Simulation summary

r2SCAN run on Tl₃Sr₂BaS₃Cl₃ [No. 8] finished: calculated Eg = 3.08 eV